First-principles data

1. tetragonal ZrGeSb (space group P4/nmm, tetragonal): r²SCAN+D4 transport spin polarisation Pt (negative for minority spin) 0.00 %, r.m.s. velocity on the Fermi surface 7.23 10⁵ m/s, plasma frequency along the a axis 5.24 eV, plasma energy along the b direction 5.24 eV, plasma frequency along the c axis 2.32 eV, ωp,min over all directions 2.32 eV
2. Cu2GeSe4 (space group I-42m): r²SCAN+rVV10 transport spin polarisation Pt (negative for minority spin) 0.00 %, r.m.s. velocity on the Fermi surface 3.46 10⁵ m/s, ωp,min over all directions 3.34 eV, ρ × λ 16.1 10⁻¹⁶ Ω m², resistivity–mean free path product along the most favorable axis 15.4 10⁻¹⁶ Ω m², resistivity times electron mean free path along the axis where the product is largest 17.6 10⁻¹⁶ Ω m²